DFT results

a-SiO₂ surface at a coverage of 4.1 OH/nm², band of the C-C stretch of CH3 bonded to C (mixed with the wag of CH2 bonded to C and Si; one mode per cell) at the reacting site after the step O-H* + Si(nPr)Cl3 → O-Si(nPr)Cl2* + HCl, 1.5 nm² cell by rev-vdW-DF2 (remark: not checked against measurements; one small patch, and a learned potential made the glass; the product may have lower forms) => out-of-plane IR intensity per cell 0.0 km/mol
β-phase Si₃N₄ (0001) surface with areal densities of 6.0 NH₂/nm² and 6.0 NH/nm², band of the Si-N stretch of NH2 bonded to Si (mixed with the motion of the slab's own bonds; one mode per cell) at the reacting site after the step N-H* + SiMe2(NMe2)2 → N-SiMe(NMe2)2* + CH4, 1.5 nm² cell by PBEsol (remark: not checked against measurements; the product may have lower forms) => out-of-plane IR intensity per cell 7.0 km/mol
bare AlN(10-10), band of the symmetric C-H stretch of CH3 bonded to Al and Si (one mode per cell) at the reacting site after the step SiMe3(NMe2) → SiMe3* + NMe2*, 0.9 nm² cell by r2SCAN+rVV10 (remark: not checked against measurements; the product may have lower forms) => out-of-plane IR intensity per cell 2.8 km/mol
hydroxylated α-Al₂O₃(11̄02) (4.1 terminal OH/nm², 4.1 bridging OH/nm²), band of the bend of OH bonded to three Al (the higher in wavenumber of 2 such; 5 modes per cell), 1.2 nm² cell by r2SCAN+rVV10 (remark: not checked against measurements) => out-of-plane IR intensity per cell 3.0 km/mol
hydroxylated wurtzite ZnO(0001) (5.6 bridging OH/nm²), band of the bend of OH bonded to three Zn (the lower in wavenumber of 2 such; one mode per cell) at the reacting site after the step O-H* + SiMe3(NMe2) → O-SiMe3* + HNMe2, 1.1 nm² cell by r2SCAN+rVV10 (remark: not checked against measurements; the slab has an unscreened polarization field; the product may have lower forms) => out-of-plane IR intensity per cell 2.3 km/mol
H-covered Ge(001)-2×1, with its top layer of Si, band of the antisymmetric stretch of H bonded to two Si (one mode per cell) at the reacting site after the step H* + H* → H2(g) (with both atoms from the first of two neighbouring top atoms that aren't dimerised (SiH-H and SiH-H); each site atom also has an outer H), 2.6 nm² cell by PBEsol (remark: not checked against measurements; the product may have lower forms; rough, from few k-points) => IR intensity per cell summed over both in-plane directions 2800 km/mol
otherwise clean Si(001)-2×1, band of the bend of GeH bonded to three Si (2 modes per cell) at the reacting site before the step H* + H* → H2(g) (at the two atoms of one dimer (Si-H and Ge-H)), 2.4 nm² cell by r2SCAN+rVV10 (remark: not checked against measurements; this method's intensities are noisy on Si and Ge, and weak ones by twofold or more) => out-of-plane IR intensity per cell 0.2 km/mol
bare Ru(0001), band of the in-plane vibration of H bonded to three Ru (the lower in wavenumber of 2 such; one mode per cell) at the reacting site before the step Me* + H* → CH4 (earlier: CH4 dissociates at a bond to H), 1.0 nm² cell by rev-vdW-DF2 (remark: not checked against measurements) => out-of-plane IR intensity per cell 0.3 km/mol
otherwise H-covered 4H-SiC(11-20), band of the rock of SiH3 bonded to C (mixed with the motion of the slab's own bonds; the lower in wavenumber of 2 such; one mode per cell) at the reacting site after the step SiH4(g) → SiH3* + H* (at two bonded surface atoms (bare Si and bare C)), 1.1 nm² cell by PBEsol (remark: not checked against measurements; the product may have lower forms; less sure, as it couples to atoms that were held; rough, from few k-points) => IR intensity per cell summed over both in-plane directions 43 km/mol
GaN(0001) with Ga on-top site coverages θ(OH) = 0.75 and θ(H₂O) = 0.25, band of the wag of OH2 bonded to Ga (mixed with the bend of OH bonded to Ga; the lower in wavenumber of 2 such; one mode per cell), 1.0 nm² cell by PBEsol (remark: not checked against measurements; the slab has an unscreened polarization field; rough, from few k-points) => IR intensity per cell summed over both in-plane directions 160 km/mol
hydroxylated m-HfO₂(1̄11) (2.3 terminal OH and 2.3 μ-OH per nm²), band of the Hf-Cl stretch of Cl bonded to Hf (one mode per cell) at the reacting site after the step (O)2HfCl2* + H2O → (O)2HfCl(OH)* + HCl (earlier: HfCl4 binds at O-H and loses Cl as HCl, then the grafted group loses Cl as HCl to another O-H), 1.3 nm² cell by r2SCAN+rVV10 (remark: not checked against measurements; the product may have lower forms; less sure, as it couples to atoms that were held) => out-of-plane IR intensity per cell 22 km/mol